Computed values

Compound & Symmetry & Case & Method & Result \\
\hline
ZrSSe & #164 & 2D slab, number of layers: 1 & PBE+D3(BJ) & mean nearest-neighbour (NN) spacing 2.617 Å; thickness between the outermost atoms 3.262 Å; lattice parameter a 3.597 Å \\
Ga₅AlP₂NAs₃ & #6 & - & GFN1-xTB (tight binding) & cell volume per atom 21.1 Å3/atom \\
Al₅GaAs₂Sb₄ & #5 & neutral As-on-Al antisite (site 2 of 5), 36-atom host supercell, chemical potentials taken from the elemental phases & MACE-MPA-0 (machine-learned potential) & defect formation energy 1.16 eV \\
ScCu₂InO₄ & #164 & Sn replacing In, 1-in-4 doping, with -1% equibiaxial strain parallel to (0001) & DFT-PBEsol & lattice parameter a 3.220 Å; lattice parameter c 11.54 Å; average distance from the dopant site to its 6 nearest neighbors 2.115 Å; relative change in volume per atom 0.532 % \\
ZnCdC₂O₆ & #148 & - & PBEsol+D3(BJ) & me* 0.70 m₀ \\
NbMoAs₂ & #164 & - & DFT-PBE & average DOS within approximately ±0.4 eV of the Fermi level 0.476 states/eV per atom \\
NaCl-type cadmium telluride & - & (110) slab, t_film = 6.4 Å & DFT-PBE & mean nearest-neighbour (NN) spacing 3.006 Å; slab thickness between the outermost nuclei 4.330 Å; shortest interatomic distance 2.950 Å \\
SnSSe & #74 & - & HSE06@PBE & calculated min. direct gap 1.105 eV \\